AuAl2 [Fm-3m], S trapped at a vacancy of Au, S next to 8 Al by PBEsol on rescaled r2SCAN geometries (remark: not checked against measurements; the lowest interstitial has a host atom off its site, which may take a high barrier to reach; in the undisturbed crystal it would dissolve less, bind to vacancies more strongly and perhaps move faster) → binding energy of interstitial S to the vacancy (positive if they attract, without zero-point energy) 3.08 eV, binding energy of interstitial S to the vacancy (positive if they attract, with zero-point energy from r2SCAN) 3.10 eV
TaN [P-62m], S trapped at a vacancy of N, S next to 5 Ta and 2 N by r2SCAN+rVV10 on rescaled r2SCAN geometries (remark: not checked against measurements; the small cell strains the interstitial, raising its energy) → binding energy of interstitial S to the vacancy (positive if they attract, without zero-point energy) 4.03 eV, binding energy of interstitial S to the vacancy (positive if they attract, with zero-point energy from r2SCAN) 4.03 eV